First-principles data

When La₃Ni₈Zn₃ (Immm) is calculated with DFT (r2SCAN), the nearest-neighbour Ni–Ni distance is 2.42 Å, the distance between the nearest nickel and zinc atoms is 2.43 Å and the distance between the nearest lanthanum and nickel atoms is 2.69 Å.

When ScCo3B (Pm-3m) is calculated with DFT (r2SCAN), the distance between the nearest cobalt and boron atoms is 1.92 Å and the distance between the nearest scandium and cobalt atoms is 2.72 Å.

When La₆RhP₂S₃ (C2/m) is calculated with r2SCAN+rVV10, the modulus of rigidity (G) is 41.9 GPa, the modulus of elasticity is 107 GPa, the Poisson ratio (ν) is 0.28, the ρ is 5.75 g/cc, the inverse volume compressibility is 79.6 GPa and the elastic anisotropy index Aᵁ is 0.66.

We ran r2SCAN+rVV10 on C₁₃H₁₄AgBF₄N₂S₂ (P1̄) and found that its average net Bader charge per Ag atom is 0.60 e, its average net Bader charge per B atom is 2.51 e, its average net Bader charge per C atom is 0.12 e, its average net Bader charge per N atom is -1.30 e, its average net Bader charge per H atom is 0.08 e and its average net Bader charge per S atom is 0.12 e.

We ran r2SCAN+U+rVV10 on Mg₃VBr₈ (R3̄m) and found that its distance between the nearest vanadium and bromine atoms is 2.65 Å and its distance between the nearest magnesium and bromine atoms is 2.67 Å.

We ran r2SCAN+rVV10 on C₁₀H₁₀O₅Pb (P1̄) and found that its single-crystal elastic constant C45 is -0.1 GPa, its single-crystal elastic constant C46 is -1.3 GPa and its single-crystal elastic constant C56 is -3.9 GPa.

When BaZr₂F₁₀ (C2/c) is calculated with r2SCAN shifted to the HSE06 gap, the zero-frequency electronic refractive index is 1.52, the high-frequency dielectric constant ε∞ is 2.30, the refractive index n (λ = 589 nm) is 1.53, the Δn (long-wavelength limit) is 0.019, the optical anisotropy Δn (589 nm) is 0.020 and the Abbe number Vd is 81.

When MnNiRh6 (P4/mmm) is calculated with DFT (r2SCAN), the nearest-neighbour Rh–Rh distance is 2.64 Å, the distance between the nearest nickel and rhodium atoms is 2.65 Å and the distance between the nearest manganese and rhodium atoms is 2.67 Å.

When Li₃PaSn₂Se₆ (C2/m) is calculated with DFT (r2SCAN), the distance between the nearest protactinium and selenium atoms is 2.78 Å, the distance between the nearest lithium and selenium atoms is 2.81 Å and the distance between the nearest tin and selenium atoms is 2.96 Å.

When Sc₂HfSe₄ (C2/m) is calculated with DFT (r2SCAN), the distance between the nearest hafnium and selenium atoms is 2.67 Å and the distance between the nearest scandium and selenium atoms is 2.68 Å.

We ran DFT (r2SCAN) on MgNiRh4Al2 (P4/mmm) and found that its Mg-site Vzz is -0.07 ×10²¹ V/m², its Mg quadrupolar asymmetry parameter ηQ is 0.00, its magnitude of e²qQ/h at the Mg site is 0.359 MHz, its highest ν_NQR(Mg) is 0.108 MHz, its Ni-site Vzz is 1.45 ×10²¹ V/m² and its Ni quadrupolar asymmetry parameter ηQ is 0.00.

We ran r2SCAN+rVV10 shifted to the HSE06 gap on RbLiTiSe₃ (C2/c) and found that its computed onset–gap separation (E_onset − E_gap) is 0.01 eV, its direct-transition absorption onset at α = 10 × 10⁴ cm⁻¹ is 2.17 eV, its α at 589 nm (direct transitions only) is 8.0 per μm and its maximum theoretical PV efficiency for a 0.5-micrometer-thick absorber (direct absorption only) is 30.1 %.